Relaxed structures from a DFT study of the reaction Al-O-H* + Sn(NMe2)4 → Al-O-Sn(NMe2)3* + HNMe2 (next cycle's ligand exchange; following O-H* + AlMe3 → O-AlMe2* + CH4 and then O-AlMe2* + H2O → O-AlMe(OH)* + CH4 and then O-AlMe(OH)* + H2O → O-Al(OH)2* + CH4; the grafted Al is bonded to one O and one OH of the surface) on α-cristobalite SiO2(101) with 4.9 single silanols per nm²

They can include metastable forms, forms that only their symmetry keeps from distorting, and reference structures, such as a clean host or a free molecule. Many lattices were held, and may come from another functional. Learned potentials proposed many of the starting structures, and made any amorphous part.

A slab (1 Al, 6 C, 34 H, 3 N, 66 O, 32 Si and 1 Sn atoms), relaxed in r2SCAN+rVV10 with the first 40 atoms held:
143
Lattice="12.8567 0 0 -2.0524 12.6918 0 0 0 27.5" pbc="T T F"
H 7.08 2.814 6
H 3.353 5.987 6
H -0.375 9.16 6
H 8.755 12.333 6
H 1.73 0.184 6.474
H 10.859 3.357 6.474
H 7.132 6.53 6.474
H 3.405 9.703 6.474
O 5.86 1.102 7.332
O 2.133 4.275 7.332
O 11.262 7.448 7.332
O 7.535 10.621 7.332
Si 6.589 2.542 7.355
Si 2.862 5.715 7.355
Si -0.866 8.888 7.355
Si 8.264 12.061 7.355
Si 2.254 0.294 7.843
O 9.266 0.518 7.774
Si 11.383 3.467 7.843
O 5.539 3.691 7.774
Si 7.656 6.64 7.843
O 1.812 6.864 7.774
Si 3.929 9.813 7.843
O 10.942 10.037 7.774
O 0 2.816 7.898
O 9.129 5.989 7.898
O 5.402 9.162 7.898
O 1.675 12.335 7.898
Si 5.232 0.017 8.345
O 2.383 1.84 8.29
Si 1.505 3.19 8.345
O 11.512 5.013 8.29
Si 10.634 6.363 8.345
O 7.785 8.186 8.29
Si 6.907 9.536 8.345
O 4.058 11.358 8.29
O 7.806 2.577 8.414
O 4.078 5.75 8.414
O 0.351 8.923 8.414
O 9.48 12.096 8.414
Si 1.644 8.064 8.84
Si 9.104 1.716 8.865
O 10.407 2.674 8.865
Si 5.377 4.895 8.858
O 6.683 5.847 8.865
O 2.955 9.009 8.87
Si 10.783 11.24 8.854
O -0.774 12.198 8.864
O 5.222 0.687 9.807
O 1.563 3.83 9.82
O 10.664 6.989 9.832
O 6.959 10.158 9.832
O 1.369 7.449 10.308
O 8.919 1.157 10.375
O 5.172 4.385 10.38
O 10.617 10.669 10.356
O 0.089 2.143 11.197
Si 0.88 3.555 11.247
O 9.219 5.307 11.244
Si 4.6 0.428 11.274
Si 10 6.728 11.274
O 5.475 8.524 11.25
Si 6.303 9.927 11.283
O 1.792 11.685 11.254
O -0.16 4.759 11.548
O 8.99 7.933 11.624
O 5.297 11.137 11.608
O 3.579 1.624 11.654
Si 1.901 7.655 11.813
Si 9.377 1.336 11.926
Si 5.625 4.573 11.924
Si -1.742 10.877 11.887
O 3.369 6.992 11.957
O 7.101 3.967 12.145
O -0.27 10.273 12.134
O 10.875 0.776 12.155
O 2.069 9.205 12.192
O 5.819 0.483 12.325
O 9.453 2.904 12.33
Si 4.861 7.491 12.327
O -1.657 12.443 12.281
Si 12.429 1.133 12.365
O 2.003 3.586 12.405
Si 8.651 4.301 12.39
O 5.728 6.131 12.387
O 11.161 6.719 12.408
O 7.453 9.881 12.42
Si 1.296 10.628 12.394
Si -0.368 5.853 12.716
Si 3.333 2.738 12.811
O 0.891 6.874 12.826
Si 8.81 9.064 12.778
O 10.056 10.093 12.828
Si 5.01 12.232 12.782
O 8.369 0.511 12.885
O 4.584 3.777 12.868
O -0.17 1.868 13.806
O 8.841 5.023 13.847
O 4.854 8.197 13.808
O 1.64 11.188 13.837
H 4.887 9.166 13.878
H 0.74 1.802 14.141
H -0.425 4.132 14.143
O -0.616 5.083 14.137
O 4.577 11.468 14.119
O 2.99 2.103 14.249
H 9.749 5.051 14.177
H 8.47 7.423 14.235
O 8.698 8.36 14.235
H -0.68 8.626 14.458
H 3.63 1.471 14.704
Al 2.985 11.542 14.9
H 3.507 7.607 14.983
H 3.065 5.259 15.124
H 1.543 6.179 15.129
H -0.179 10.192 15.124
C -0.646 9.238 15.371
O 4.673 0.478 15.452
C 2.456 5.974 15.685
H 11.173 9.426 15.677
H 5.349 0.98 15.91
N 3.212 7.23 15.896
H -0.691 6.634 16.01
H 5.048 6.207 16.116
O 3.044 10.329 16.154
N 0.062 8.578 16.463
C 4.476 6.986 16.628
H 5.064 7.904 16.635
H 2.204 5.542 16.656
Sn 2.006 8.87 16.815
C -0.558 7.322 16.857
H 11.307 7.522 17.286
H 4.247 6.676 17.648
H 0.035 6.803 17.617
H 4.409 9.189 18.518
N 2.425 8.495 18.755
H 0.421 8.129 19.314
C 3.635 9.112 19.284
C 1.35 8.516 19.736
H 3.456 10.128 19.669
H 4.031 8.507 20.111
H 1.149 9.528 20.122
H 1.62 7.884 20.593

A slab (1 Al, 6 C, 34 H, 3 N, 66 O, 32 Si and 1 Sn atoms), relaxed in r2SCAN+rVV10 with the first 40 atoms held:
143
Lattice="12.8567 0 0 -2.0524 12.6918 0 0 0 27.5" pbc="T T F"
H 7.08 2.814 6
H 3.353 5.987 6
H -0.375 9.16 6
H 8.755 12.333 6
H 1.73 0.184 6.474
H 10.859 3.357 6.474
H 7.132 6.53 6.474
H 3.405 9.703 6.474
O 5.86 1.102 7.332
O 2.133 4.275 7.332
O 11.262 7.448 7.332
O 7.535 10.621 7.332
Si 6.589 2.542 7.355
Si 2.862 5.715 7.355
Si -0.866 8.888 7.355
Si 8.264 12.061 7.355
Si 2.254 0.294 7.843
O 9.266 0.518 7.774
Si 11.383 3.467 7.843
O 5.539 3.691 7.774
Si 7.656 6.64 7.843
O 1.812 6.864 7.774
Si 3.929 9.813 7.843
O 10.942 10.037 7.774
O 0 2.816 7.898
O 9.129 5.989 7.898
O 5.402 9.162 7.898
O 1.675 12.335 7.898
Si 5.232 0.017 8.345
O 2.383 1.84 8.29
Si 1.505 3.19 8.345
O 11.512 5.013 8.29
Si 10.634 6.363 8.345
O 7.785 8.186 8.29
Si 6.907 9.536 8.345
O 4.058 11.358 8.29
O 7.806 2.577 8.414
O 4.078 5.75 8.414
O 0.351 8.923 8.414
O 9.48 12.096 8.414
Si 1.644 8.063 8.842
Si 9.106 1.719 8.858
O 10.409 2.672 8.867
Si 5.376 4.897 8.862
O 6.685 5.845 8.863
O 2.953 9.014 8.869
Si 10.784 11.238 8.857
O -0.774 12.198 8.863
O 5.222 0.663 9.824
O 1.55 3.836 9.816
O 10.649 6.995 9.83
O 6.965 10.152 9.834
O 1.371 7.448 10.305
O 8.918 1.153 10.368
O 5.176 4.391 10.386
O 10.626 10.665 10.36
O 0.083 2.145 11.191
Si 0.858 3.568 11.239
O 5.504 8.473 11.24
Si 4.556 0.415 11.272
O 9.202 5.326 11.254
Si 9.989 6.745 11.276
Si 6.311 9.87 11.276
O 1.749 11.677 11.266
O -0.195 4.755 11.54
O 8.98 7.955 11.628
O 5.279 11.089 11.576
O 3.569 1.627 11.656
Si 1.904 7.639 11.814
Si 9.396 1.359 11.906
Si 5.622 4.59 11.934
O 3.374 6.993 11.944
Si -1.754 10.879 11.898
O 10.876 0.781 12.16
O 7.095 3.968 12.153
O 2.045 9.197 12.191
O -0.291 10.266 12.181
O 9.446 2.916 12.32
O -1.654 12.449 12.267
O 5.777 0.424 12.35
Si 12.436 1.139 12.366
O 1.99 3.601 12.388
Si 8.643 4.317 12.4
O 5.722 6.134 12.417
O 11.155 6.739 12.401
Si 4.85 7.507 12.378
O 7.441 9.897 12.429
Si 1.276 10.608 12.411
Si -0.389 5.852 12.715
Si 5.033 12.247 12.654
O 8.363 0.51 12.846
Si 3.314 2.76 12.802
O 0.889 6.843 12.8
Si 8.799 9.075 12.793
O 10.029 10.12 12.835
O 4.581 3.769 12.86
O -0.168 1.869 13.806
O 4.837 8.357 13.752
O 1.663 11.188 13.844
O 8.841 5.018 13.86
H 0.741 1.817 14.145
O -0.674 5.085 14.126
H 4.901 10.496 14.123
O 4.604 11.432 14.07
O 2.953 2.113 14.231
H -0.436 4.147 14.166
H 9.749 5.066 14.19
H 8.393 7.466 14.278
O 8.695 8.382 14.251
H 4.253 7.998 14.552
H -0.321 8.571 14.56
H 3.633 1.542 14.689
H 2.04 6.281 14.84
H 3.631 5.511 14.879
Al 2.911 11.595 14.965
O 4.803 0.588 15.34
C 2.923 6.119 15.458
H 0.024 7.089 15.489
C -0.361 8.106 15.558
N 3.553 7.399 15.808
H 11.434 8.04 15.836
H -0.198 10.786 15.809
H 5.226 0.958 16.115
H 5.454 6.538 16.069
O 3.224 10.495 16.223
H 2.636 5.532 16.343
C 4.75 7.165 16.631
N 0.346 8.858 16.582
C -0.216 10.197 16.739
Sn 2.362 8.843 16.784
H 5.248 8.113 16.851
H -1.263 10.109 17.057
H 0.321 10.754 17.514
H 4.521 6.659 17.579
H 4.374 10.048 18.664
N 2.676 8.825 18.779
H 1.094 7.501 19.151
C 3.937 9.29 19.318
H 4.676 8.481 19.457
C 2.055 7.795 19.584
H 2.68 6.891 19.695
H 3.774 9.751 20.304
H 1.859 8.176 20.597

A slab (1 Al, 6 C, 34 H, 3 N, 66 O, 32 Si and 1 Sn atoms), relaxed in r2SCAN+rVV10 with the first 40 atoms held:
143
Lattice="12.8567 0 0 -2.0524 12.6918 0 0 0 27.5" pbc="T T F"
H 7.08 2.814 6
H 3.353 5.987 6
H -0.375 9.16 6
H 8.755 12.333 6
H 1.73 0.184 6.474
H 10.859 3.357 6.474
H 7.132 6.53 6.474
H 3.405 9.703 6.474
O 5.86 1.102 7.332
O 2.133 4.275 7.332
O 11.262 7.448 7.332
O 7.535 10.621 7.332
Si 6.589 2.542 7.355
Si 2.862 5.715 7.355
Si -0.866 8.888 7.355
Si 8.264 12.061 7.355
Si 2.254 0.294 7.843
O 9.266 0.518 7.774
Si 11.383 3.467 7.843
O 5.539 3.691 7.774
Si 7.656 6.64 7.843
O 1.812 6.864 7.774
Si 3.929 9.813 7.843
O 10.942 10.037 7.774
O 0 2.816 7.898
O 9.129 5.989 7.898
O 5.402 9.162 7.898
O 1.675 12.335 7.898
Si 5.232 0.017 8.345
O 2.383 1.84 8.29
Si 1.505 3.19 8.345
O 11.512 5.013 8.29
Si 10.634 6.363 8.345
O 7.785 8.186 8.29
Si 6.907 9.536 8.345
O 4.058 11.358 8.29
O 7.806 2.577 8.414
O 4.078 5.75 8.414
O 0.351 8.923 8.414
O 9.48 12.096 8.414
Si 1.644 8.062 8.846
Si 9.105 1.719 8.858
O 10.409 2.672 8.868
Si 5.377 4.898 8.862
O 6.686 5.844 8.863
O 2.954 9.013 8.868
Si 10.784 11.239 8.855
O -0.775 12.199 8.864
O 5.223 0.67 9.822
O 1.558 3.831 9.818
O 10.649 6.99 9.832
O 6.97 10.151 9.834
O 1.369 7.455 10.313
O 8.911 1.152 10.367
O 5.176 4.4 10.389
O 10.619 10.67 10.359
O 0.062 2.155 11.188
Si 0.852 3.57 11.235
O 5.492 8.47 11.224
O 1.729 11.678 11.228
Si 4.546 0.41 11.263
O 9.193 5.323 11.252
Si 9.984 6.74 11.276
Si 6.305 9.864 11.269
O -0.188 4.772 11.519
O 8.979 7.955 11.623
O 5.274 11.083 11.565
O 3.566 1.626 11.656
Si 1.885 7.652 11.83
Si 9.379 1.355 11.908
Si 5.611 4.602 11.94
Si 11.091 10.889 11.897
O 3.357 7.008 11.971
O 10.86 0.782 12.165
O 7.084 3.983 12.171
O 2.033 9.212 12.194
O -0.305 10.277 12.182
O 5.763 0.405 12.347
O 9.426 2.911 12.324
O -1.668 12.459 12.269
Si 12.419 1.147 12.362
O 1.975 3.59 12.394
Si 8.635 4.32 12.404
O 5.704 6.146 12.428
O 11.142 6.729 12.409
Si 4.838 7.524 12.379
O 7.428 9.885 12.43
Si 1.263 10.625 12.396
Si -0.395 5.846 12.713
Si 5.021 12.231 12.651
O 8.347 0.501 12.846
Si 3.309 2.759 12.801
O 0.87 6.853 12.815
Si 8.793 9.073 12.789
O 10.014 10.129 12.832
O 4.567 3.779 12.858
O 4.842 8.398 13.74
O -0.187 1.883 13.802
O 1.663 11.257 13.799
O 8.852 5.02 13.862
H 0.721 1.829 14.143
H -0.463 4.088 14.098
O -0.681 5.033 14.098
H 4.856 10.44 14.06
O 4.595 11.393 14.058
O 2.962 2.113 14.235
H 9.766 5.057 14.178
O 8.704 8.378 14.247
H 8.413 7.459 14.274
H 4.272 8.036 14.563
H 3.652 1.553 14.685
H 2.188 6.257 14.74
H 3.815 5.567 14.844
Al 2.905 11.609 14.94
H -1.244 9.84 15.232
O 4.855 0.602 15.328
H -1.194 7.437 15.327
C 3.051 6.129 15.397
N 3.591 7.438 15.789
N 0.397 8.694 15.829
H 0.142 10.791 15.775
H 0.217 6.591 15.968
C -0.434 9.885 15.973
H 5.263 0.953 16.121
C -0.388 7.493 16.072
H 5.527 6.699 16.159
O 3.095 10.498 16.216
H 2.756 5.517 16.261
Sn 2.247 8.811 16.648
C 4.749 7.272 16.679
H 5.167 8.249 16.937
H -0.899 9.97 16.969
H -0.871 7.482 17.065
H 4.496 6.741 17.607
N 2.302 8.724 18.676
H 0.928 7.135 18.784
H 3.81 10.172 18.822
C 1.771 7.552 19.343
C 3.422 9.317 19.38
H 2.519 6.75 19.481
H 4.251 8.608 19.549
H 1.401 7.821 20.343
H 3.096 9.678 20.366

A slab (1 Al, 6 C, 34 H, 3 N, 66 O, 32 Si and 1 Sn atoms), relaxed in r2SCAN+rVV10 with the first 40 atoms held:
143
Lattice="12.8567 0 0 -2.0524 12.6918 0 0 0 27.5" pbc="T T F"
H 7.08 2.814 6
H 3.353 5.987 6
H -0.375 9.16 6
H 8.755 12.333 6
H 1.73 0.184 6.474
H 10.859 3.357 6.474
H 7.132 6.53 6.474
H 3.405 9.703 6.474
O 5.86 1.102 7.332
O 2.133 4.275 7.332
O 11.262 7.448 7.332
O 7.535 10.621 7.332
Si 6.589 2.542 7.355
Si 2.862 5.715 7.355
Si -0.866 8.888 7.355
Si 8.264 12.061 7.355
Si 2.254 0.294 7.843
O 9.266 0.518 7.774
Si 11.383 3.467 7.843
O 5.539 3.691 7.774
Si 7.656 6.64 7.843
O 1.812 6.864 7.774
Si 3.929 9.813 7.843
O 10.942 10.037 7.774
O 0 2.816 7.898
O 9.129 5.989 7.898
O 5.402 9.162 7.898
O 1.675 12.335 7.898
Si 5.232 0.017 8.345
O 2.383 1.84 8.29
Si 1.505 3.19 8.345
O 11.512 5.013 8.29
Si 10.634 6.363 8.345
O 7.785 8.186 8.29
Si 6.907 9.536 8.345
O 4.058 11.358 8.29
O 7.806 2.577 8.414
O 4.078 5.75 8.414
O 0.351 8.923 8.414
O 9.48 12.096 8.414
Si 1.644 8.063 8.845
Si 9.105 1.718 8.86
O 10.409 2.672 8.868
Si 5.378 4.898 8.861
O 6.686 5.845 8.865
O 2.954 9.014 8.869
Si 10.783 11.238 8.854
O -0.774 12.197 8.865
O 5.233 0.674 9.82
O 1.542 3.824 9.825
O 10.651 6.992 9.831
O 6.979 10.158 9.83
O 1.375 7.451 10.311
O 8.914 1.149 10.371
O 5.177 4.395 10.385
O 10.607 10.661 10.352
O 0.063 2.154 11.218
O 5.519 8.457 11.206
O 1.736 11.677 11.207
Si 4.555 0.408 11.259
Si 0.859 3.567 11.257
O 9.235 5.306 11.267
Si 10 6.738 11.281
Si 6.318 9.859 11.263
O -0.17 4.77 11.576
O 8.974 7.935 11.63
O 5.273 11.066 11.56
O 3.573 1.618 11.657
Si 1.909 7.654 11.821
Si 9.383 1.336 11.914
Si 5.627 4.591 11.933
O 3.381 7.009 11.95
Si 11.093 10.872 11.885
O -0.298 10.255 12.139
O 10.864 0.761 12.171
O 7.102 3.976 12.152
O 2.058 9.218 12.174
O 5.766 0.391 12.349
O 9.431 2.889 12.342
O -1.661 12.441 12.258
Si 12.423 1.127 12.377
O 1.996 3.581 12.404
Si 8.653 4.305 12.409
O 5.72 6.134 12.427
O 11.167 6.759 12.402
Si 4.864 7.517 12.364
O 7.441 9.887 12.423
Si 1.264 10.619 12.362
Si -0.374 5.881 12.738
Si 5.019 12.209 12.652
O 8.347 0.477 12.847
Si 3.329 2.747 12.807
O 0.9 6.875 12.822
Si 8.798 9.063 12.79
O 10.03 10.106 12.83
O 4.592 3.76 12.855
O 4.88 8.394 13.721
O -0.18 1.829 13.83
O 1.629 11.239 13.782
O 8.848 5.004 13.87
H 4.845 10.398 14.035
O 4.577 11.351 14.045
H 0.73 1.775 14.161
O 2.995 2.1 14.243
H -0.407 4.21 14.227
O -0.69 5.132 14.152
H 9.76 5.074 14.184
H 8.377 7.47 14.285
O 8.699 8.378 14.252
H 4.421 7.972 14.595
H 3.672 1.52 14.687
H 4.016 5.532 14.686
H 2.375 6.182 14.913
Al 2.879 11.533 14.929
H -0.936 8.425 14.973
H 0.234 9.745 15.105
O 4.833 0.517 15.356
C 3.339 6.017 15.4
C -0.243 8.934 15.659
N 3.911 7.3 15.836
H 5.895 6.607 15.881
H 5.304 0.881 16.106
N 0.745 7.985 16.146
H 3.198 5.319 16.238
O 3.071 10.378 16.162
H -0.598 6.394 16.365
H -0.851 9.377 16.465
C 5.178 7.101 16.55
Sn 2.576 8.61 16.76
H 5.597 8.063 16.853
C 0.144 6.94 16.962
H 0.897 6.213 17.285
H 5.062 6.478 17.447
H -0.364 7.328 17.862
N 3.11 8.562 18.72
H 3.022 6.462 18.826
H 3.064 10.648 18.915
C 2.869 7.34 19.463
C 2.902 9.754 19.521
H 1.854 7.274 19.889
H 1.893 9.811 19.965
H 3.58 7.264 20.299
H 3.624 9.775 20.351

A slab (1 Al, 6 C, 34 H, 3 N, 66 O, 32 Si and 1 Sn atoms), relaxed in r2SCAN+rVV10 with the first 40 atoms held:
143
Lattice="12.8567 0 0 -2.0524 12.6918 0 0 0 27.5" pbc="T T F"
H 7.08 2.814 6
H 3.353 5.987 6
H -0.375 9.16 6
H 8.755 12.333 6
H 1.73 0.184 6.474
H 10.859 3.357 6.474
H 7.132 6.53 6.474
H 3.405 9.703 6.474
O 5.86 1.102 7.332
O 2.133 4.275 7.332
O 11.262 7.448 7.332
O 7.535 10.621 7.332
Si 6.589 2.542 7.355
Si 2.862 5.715 7.355
Si -0.866 8.888 7.355
Si 8.264 12.061 7.355
Si 2.254 0.294 7.843
O 9.266 0.518 7.774
Si 11.383 3.467 7.843
O 5.539 3.691 7.774
Si 7.656 6.64 7.843
O 1.812 6.864 7.774
Si 3.929 9.813 7.843
O 10.942 10.037 7.774
O 0 2.816 7.898
O 9.129 5.989 7.898
O 5.402 9.162 7.898
O 1.675 12.335 7.898
Si 5.232 0.017 8.345
O 2.383 1.84 8.29
Si 1.505 3.19 8.345
O 11.512 5.013 8.29
Si 10.634 6.363 8.345
O 7.785 8.186 8.29
Si 6.907 9.536 8.345
O 4.058 11.358 8.29
O 7.806 2.577 8.414
O 4.078 5.75 8.414
O 0.351 8.923 8.414
O 9.48 12.096 8.414
Si 1.651 8.066 8.837
Si 10.777 11.237 8.846
Si 9.107 1.718 8.853
O 10.408 2.676 8.867
Si 5.377 4.892 8.854
O 6.681 5.847 8.867
O 2.953 9.022 8.867
O -0.775 12.192 8.867
O 5.288 0.66 9.826
O 1.503 3.827 9.835
O 10.651 6.997 9.831
O 6.941 10.171 9.829
O 8.929 1.125 10.346
O 1.454 7.437 10.308
O 10.563 10.636 10.327
O 5.179 4.323 10.355
O 1.769 11.711 11.227
Si 4.639 0.408 11.278
O 0.123 2.17 11.316
Si 0.896 3.591 11.313
O 9.264 5.321 11.293
Si 10.029 6.748 11.298
O 5.562 8.48 11.279
Si 6.329 9.904 11.294
O 3.642 1.624 11.634
O -0.101 4.795 11.721
O 9.008 7.945 11.669
O 5.294 11.092 11.659
Si 2.017 7.697 11.797
Si -1.721 10.833 11.826
Si 9.453 1.321 11.867
Si 5.717 4.511 11.874
O 7.179 3.854 12.044
O 3.464 7.019 12.012
O -0.257 10.171 11.962
O 10.919 0.68 12.079
O 2.175 9.268 12.099
O 9.575 2.885 12.245
O -1.578 12.399 12.192
O 5.856 6.067 12.28
Si 1.271 10.599 12.297
O 5.799 0.396 12.411
Si 12.459 1.058 12.381
O 2.098 3.611 12.399
Si 8.709 4.243 12.373
O 11.211 6.771 12.401
Si 4.991 7.429 12.379
O 7.507 9.945 12.402
O 8.406 0.55 12.835
Si 3.412 2.75 12.769
Si -0.292 5.985 12.807
O 0.971 7.007 12.821
Si 8.838 9.103 12.797
O 10.126 10.078 12.841
Si 5.08 12.25 12.768
O 4.685 3.744 12.864
O 1.449 11.148 13.786
O -0.246 1.615 13.897
O 8.793 4.854 13.876
O 5.161 8.041 13.863
H 0.655 1.785 14.2
O 3.064 2.072 14.212
H 9.669 5.046 14.23
O 4.786 11.583 14.235
O -0.457 5.443 14.322
H 4.383 8.47 14.324
O 8.69 8.493 14.292
H 7.905 7.957 14.449
H 3.531 1.268 14.468
H 3.006 5.953 14.501
H 0.065 8.617 14.519
H 5.332 10.823 14.469
H 2.117 4.487 14.929
H 0.208 5.84 14.938
H -0.921 9.978 15.072
O 3.169 9.102 15.168
Al 2.191 10.591 15.233
C 2.606 5.377 15.34
C -0.329 9.121 15.406
H -0.992 8.428 15.937
H 3.435 5.041 15.977
N 1.596 6.165 16.069
H 3.459 12.277 16.169
N 0.782 9.586 16.275
O 2.638 11.816 16.356
Sn 2.245 8.047 16.561
H 0.407 4.569 16.721
C 1.001 5.381 17.159
H -0.325 11.139 17.165
C 0.24 10.254 17.473
H 1.747 4.923 17.821
H 0.329 6.001 17.759
H -0.433 9.59 18.026
H 3.327 10.318 18.125
H 1.049 10.58 18.125
N 3.003 8.242 18.416
H 4.766 9.417 18.631
H 3.075 6.175 18.826
C 3.675 9.491 18.752
H 4.633 7.004 19.002
C 3.546 7.107 19.141
H 3.471 9.749 19.801
H 3.36 7.227 20.217
